With r²SCAN, we obtain for the Co-Ni-Pt compound Co2Ni2Pt (C2/m, #12) a per-atom electron population of the occupied Co(3d) states of 7.7, a barycentre of the filled part of the Co 3d band referenced to the Fermi energy of -2.88 eV, a per-atom electron population of the occupied Ni(3d) states of 8.8, a barycentre of the filled part of the Ni 3d band referenced to the Fermi energy of -2.27 eV, a per-atom electron population of the occupied Pt(5d) states of 9.0 and a barycentre of the filled part of the Pt 5d band referenced to the Fermi energy of -4.16 eV.

Calculations on LaAg2Sn (P63/mmc) with r²SCAN yield a per-atom electron population of the occupied La(5d) states of 2.3, a barycentre of the filled part of the La 5d band referenced to the Fermi energy of -2.05 eV, a per-atom electron population of the occupied La(4f) states of 0.2, a barycentre of the filled part of the La 4f band referenced to the Fermi energy of -1.90 eV, a per-atom electron population of the occupied Ag(4d) states of 9.7 and a barycentre of the filled part of the Ag 4d band referenced to the Fermi energy of -4.99 eV.

With r2SCAN+U, we obtain for the mercury chromium oxide Hg5CrO6 (C2/c, #15) a per-atom electron population of the occupied Hg(5d) states of 9.9, an occupied Hg 5d band centre relative to the VBM of -5.35 eV, a per-atom electron population of the occupied Cr(3d) states of 3.9, an occupied Cr 3d band centre relative to the VBM of -3.94 eV, a per-atom electron population of the occupied O(2p) states of 4.9 and an occupied O 2p band centre relative to the VBM of -2.60 eV.

Calculations on HfZr2Ni3PdAs4 (Pm) with r²SCAN yield a per-atom electron population of the occupied Pd(4d) states of 9.2, a barycentre of the filled part of the Pd 4d band referenced to the Fermi energy of -3.79 eV, a per-atom electron population of the occupied As(4s) states of 1.5, a barycentre of the filled part of the As 4s band referenced to the Fermi energy of -12.23 eV, a per-atom electron population of the occupied As(4p) states of 3.8 and a barycentre of the filled part of the As 4p band referenced to the Fermi energy of -4.38 eV.